DFT results

Task: estimate the r2SCAN on r2SCAN+rVV10 geometries result for the reaction Ta-N + CH3OH → Ta-OCH3 + H-N of one molecule with one Ta-N bond in amorphous Ta3N5 (at one 2.11 Å bond picked for a low transition state, with the attacked Ta bonded to 6 N, and the leaving N to 4 Ta at angles of 95°, 119° and 148° to the bond) (remark: not checked against measurements; a learned potential made the glass; other bonds change too; the search is unsure in glasses with a metal).
Answer: reactant complex energy with respect to the isolated molecule and the empty glass 1.12 eV

Task: estimate the r2SCAN+rVV10 result for the reaction La-O + NH3 → La-NH2 + H-O of one molecule with one La-O bond in amorphous phase of La2O3 (one representative bond of length 2.34 Å between the attacked La (bound to 7 O) and the departing O (bound to 4 La, at 96°, 102° and 102° to the bond)) (remark: not checked against measurements; a learned potential made the glass; other bonds change too; the search is unsure in glasses with a metal).
Answer: reactant complex energy with respect to the isolated molecule and the empty glass -0.22 eV

Q: What does rev-vdW-DF2 on r2SCAN+rVV10 geometries give for the reaction Ca-O + HF → Ca-F + H-O of one molecule with one Ca-O bond in amorphous phase of CaMgSi2O6 (single typical site, bond length 2.43 Å, first shell of target Ca: 7 O, of leaving O: 1 Si and 3 Ca, angles to the bond at O: 105°, 110°, 117°) (remark: not checked against measurements; a learned potential made the glass; other bonds change too; the search is unsure in glasses with a metal)?
A: The reactant complex energy with respect to the isolated molecule and the empty glass is -0.53 eV.

Task: estimate the r2SCAN+rVV10 result for the reaction Si-O + CH3OH → Si-OCH3 + H-O of one molecule with one Si-O bond in P2O5-SiO2 glass with an atomic ratio Si:P of 8:1 (model composition Si32P4O74) (for one representative 1.62 Å Si–O bond, attacked Si coordinated by 4 O, leaving O by 2 Si, Si–O–Si angle 131°) (remark: not checked against measurements; the glass is a bond-switching model).
Answer: reactant complex energy with respect to the isolated molecule and the empty glass -0.38 eV

Task: estimate the rev-vdW-DF2 on r2SCAN+rVV10 geometries result for the reaction In-O + H2 → In-H + H-O of one molecule with one In-O bond in amorphous phase of In2O3 (a single bond of length 2.13 Å selected for low TS energy, target In bound to 5 O, departing O bound to 4 In at 102°, 112° and 141° from the bond) (remark: not checked against measurements; a learned potential made the glass; other bonds change too; the search is unsure in glasses with a metal; includes a lasting rearrangement of the glass).
Answer: reactant complex energy with respect to the isolated molecule and the empty glass 0.99 eV

Task: estimate the r2SCAN+rVV10 result for the reaction Nb-O + HF → Nb-F + H-O of one molecule with one Nb-O bond in amorphous phase of Nb2O5 (for one representative 1.83 Å Nb–O bond, attacked Nb coordinated by 5 O, leaving O by 2 Nb, Nb–O–Nb angle 136°) (remark: not checked against measurements; a learned potential made the glass; the search is unsure in glasses with a metal).
Answer: reactant complex energy with respect to the isolated molecule and the empty glass -0.60 eV

Task: estimate the r2SCAN+rVV10 result for the reaction Ta-O + CH3OH → Ta-OCH3 + H-O of one molecule with one Ta-O bond in amorphous Ta2O5 (at one 1.84 Å bond picked as typical, with the attacked Ta bonded to 6 O, and the leaving O to 2 Ta at an angle of 145° to the bond) (remark: not checked against measurements; a learned potential made the glass; other bonds change too; the search is unsure in glasses with a metal; includes a lasting rearrangement of the glass).
Answer: reactant complex energy with respect to the isolated molecule and the empty glass 0.38 eV

Q: What does r2SCAN+rVV10 give for the reaction Si-N + HCl → Si-Cl + H-N of one molecule with one Si-N bond in amorphous phase of Si4O5N2 (for cleavage of one 1.62 Å bond selected for a low transition-state energy, where the attacked Si has 4 N neighbors and the departing N has 2 Si neighbors, with an Si–N–Si angle of 142°) (remark: not checked against measurements; a learned potential made the glass)?
A: The reactant complex energy with respect to the isolated molecule and the empty glass is -0.45 eV.

Task: estimate the r2SCAN+rVV10 result for the reaction Si-N + H2 → Si-H + H-N of one molecule with one Si-N bond in amorphous phase of Hf2Si2O5N2 (one bond picked for low TS energy, r = 1.71 Å, attacked Si coordination: 2 O + 2 N, leaving N coordination: 1 Si + 3 Hf (84°, 123°, 134° to the bond)) (remark: not checked against measurements; a learned potential made the glass; the search is unsure in glasses with a metal).
Answer: reactant complex energy with respect to the isolated molecule and the empty glass 0.07 eV

Task: estimate the r2SCAN+rVV10 result for the reaction As-As + H2 → As-H + H-As of one molecule with one As-As bond in amorphous phase of As2Se3 (at one 2.51 Å bond picked for a low transition state and as typical, with the attacked As bonded to 1 Se and 2 As, and the leaving As to 2 Se and 1 As at angles of 89° and 107° to the bond) (remark: not checked against measurements; a learned potential made the glass).
Answer: reactant complex energy with respect to the isolated molecule and the empty glass 0.09 eV

Q: What does PBE0-D3(BJ) on r2SCAN+rVV10 geometries give for the reaction Si-C + CH3OH → Si-OCH3 + H-C of one molecule with one Si-C bond in hydrogenated amorphous silicon carbide (SiC:H) with 42% H (modelled as Si40C44H60) (at one 1.88 Å bond picked for a low transition state, with the attacked Si bonded to 4 C, and the leaving C to 4 Si at angles of 85°, 119° and 137° to the bond) (remark: not checked against measurements; the glass is a bond-switching model)?
A: The reactant complex energy with respect to the isolated molecule and the empty glass is -0.28 eV.

Q: What does rev-vdW-DF2 on r2SCAN+rVV10 geometries give for the reaction Si-O + H2 → Si-H + H-O of one molecule with one Si-O bond in amorphous phase of Al2SiO5 (one typical bond, r(Si–O) = 1.62 Å, CN(attacked Si) = 5 O, CN(leaving O) = 1 Si + 2 Al, θ at O = 93°, 132° relative to the bond) (remark: not checked against measurements; a learned potential made the glass; the search is unsure in glasses with a metal)?
A: The reactant complex energy with respect to the isolated molecule and the empty glass is 0.34 eV.